{"compound": "CGe3Si4", "space_group": "P3m1, trigonal", "system": "(11-20) facet, 3.7 Å thin film", "method": "rev-vdW-DF2", "remark": "doubtful: it includes the strain energy of another functional's geometry", "specific surface energy [J m-2]": 0.7}
{"compound": "ScNi2Ga", "space_group": "Fm-3m", "system": "(110) surface, 10.5 Å film", "method": "PET-OMat-S (machine-learned potential)", "specific surface energy [J m-2]": 1.3}
{"compound": "barium metatantalate (BaTa2O6)", "space_group": "P-31m, trigonal", "system": "(11-20) facet, 5.3 Å thin film", "method": "GGA-PBEsol", "specific surface energy [J m-2]": 0.7}
{"compound": "MoNi2", "space_group": "I4/mmm, tetragonal", "system": "(001) facet, 10.7 Å thin film", "method": "LDA", "remark": "doubtful: it includes the strain energy of another functional's geometry", "specific surface energy [J m-2]": 2.7}
{"compound": "Mg2Te3Zn", "space_group": "Cc, monoclinic", "system": "(010) facet, 13.4 Å thin film", "method": "r²SCAN", "specific surface energy [J m-2]": 0.3}
{"compound": "AlPt5", "space_group": "P4/mmm, tetragonal", "system": "(110) facet, 9.8 Å thin film", "method": "r2SCAN+SOC", "remark": "doubtful: it includes the strain energy of another functional's geometry", "specific surface energy [J m-2]": 1.9}
{"compound": "Ag5Al", "space_group": "P-62m, hexagonal", "system": "(10-10) facet, 17.1 Å thin film", "method": "GGA-PBEsol", "specific surface energy [J m-2]": 1.2}
{"compound": "Ca3Ga3Ge2Mn", "space_group": "P-62m, hexagonal", "system": "(10-10) facet, 18.1 Å thin film", "method": "HISS", "remark": "doubtful: it includes the strain energy of another functional's geometry", "specific surface energy [J m-2]": 1.0}
{"compound": "AlCu3Ti2", "space_group": "P63/mmc, hexagonal", "system": "(10-10) facet, 8.5 Å thin film", "method": "MACE-MPA-0 (machine-learned potential)", "specific surface energy [J m-2]": 1.7}
{"compound": "CuLaNiY", "space_group": "F-43m, cubic", "system": "(110) facet, 4.9 Å thin film", "method": "PET-OMat-S (machine-learned potential)", "specific surface energy [J m-2]": 0.6}
{"compound": "HfNi4P2", "space_group": "P42/mnm", "system": "(001) surface, 3.5 Å film", "method": "r²SCAN", "specific surface energy [J m-2]": 2.0}
{"compound": "Hf2NiC", "space_group": "Cmcm", "system": "(110) surface, 13.1 Å film", "method": "MACE-MPA-0 (machine-learned potential)", "specific surface energy [J m-2]": 2.3}
{"compound": "Ta3Mo8", "space_group": "C2/m", "system": "(110) surface, 8.3 Å film", "method": "PET-MAD-S 1.6 (machine-learned potential)", "specific surface energy [J m-2]": 3.3}
{"compound": "Cr2W3", "space_group": "P4/mmm, tetragonal", "system": "(001) facet, 7.6 Å thin film", "method": "HSEsol", "remark": "doubtful: it includes the strain energy of another functional's geometry", "specific surface energy [J m-2]": 4.7}
{"compound": "Rh4Sc3Zn", "space_group": "R-3m, rhombohedral", "system": "(10-10) facet, 3.8 Å thin film", "method": "HISS", "remark": "doubtful: it includes the strain energy of another functional's geometry", "specific surface energy [J m-2]": 2.1}
{"compound": "scheelite-type LuVO4", "space_group": "I41/a", "system": "(101) surface, 9.0 Å film", "method": "GGA-PBEsol", "specific surface energy [J m-2]": 1.0}
{"compound": "Ag3Al3Cu", "space_group": "I4mm, tetragonal", "system": "(110) facet, 10.5 Å thin film", "method": "GGA-PBEsol", "specific surface energy [J m-2]": 1.0}
{"compound": "Fe4Ir", "space_group": "I4/m, tetragonal", "system": "(110) facet, 13.7 Å thin film", "method": "r²SCAN", "remark": "doubtful: it includes the strain energy of another functional's geometry", "specific surface energy [J m-2]": 2.6}
{"compound": "Nb5Te4", "space_group": "I4/m, tetragonal", "system": "(110) facet, 21.8 Å thin film", "method": "r²SCAN", "specific surface energy [J m-2]": 0.4}
{"compound": "Ba2CaB2S6", "space_group": "C2/m", "system": "(100) surface, 5.0 Å film", "method": "PBEsol+D3", "remark": "doubtful: it includes the strain energy of another functional's geometry", "specific surface energy [J m-2]": 0.7}
{"compound": "Ti2Ni", "space_group": "Cmcm", "system": "(010) surface, 8.6 Å film", "method": "SevenNet-0 (machine-learned potential)", "specific surface energy [J m-2]": 1.7}
{"compound": "AlY8", "space_group": "I4/mmm, tetragonal", "system": "(110) facet, 14.8 Å thin film", "method": "r²SCAN", "remark": "doubtful: it includes the strain energy of another functional's geometry", "specific surface energy [J m-2]": 1.0}
{"compound": "MgS3Sr2", "space_group": "P-3m1, trigonal", "system": "(10-10) facet, 3.5 Å thin film", "method": "r²SCAN", "specific surface energy [J m-2]": 1.0}
{"compound": "Ca2N3P", "space_group": "Cmce, orthorhombic", "system": "(001) facet, 11.2 Å thin film", "method": "AM05", "remark": "doubtful: it includes the strain energy of another functional's geometry", "specific surface energy [J m-2]": 1.2}